r2SCAN ΔSCF on r2SCAN+rVV10 geometries run on pristine InP (110) facet, surface P atom (bonded to 3 In, and to O of the adsorbate; 0.2 Å below the adsorbate-free surface's top heavy atom) beside reacted H2O2 (split into O (on P) and H2O (on In)), at a coverage of 0.68/nm² (remark: its lab check passed, but had no case like this; other products may be lower) finished: core-level P 2p3/2 binding energy (from the vacuum level of the adsorbate-free surface, calibrated to one measured line) = 134.80 eV, core-level P 2p3/2 binding-energy shift (relative to the substrate's own line) = 1.48 eV, initial-state part of the P 2p3/2 shift (relative to the substrate's own line) = 1.10 eV, final-state (screening) part of the P 2p3/2 shift (relative to the substrate's own line) = 0.38 eV
HSE06 ΔSCF run on SiO2 on Si(001), added P atom (bonded to 4 Si at 2.33 to 2.36 Å; 3.7 Å into the Si from the interface) at P on Si's site with added H (charge +2; 2.7 Å into the Si from the interface) in a stack (remark: atoms' shifts narrowly missed their lab check; one small model of the interface) finished: core-level P 2p3/2 binding energy (from the valence band maximum of Si, calibrated to one measured line) = 130.52 eV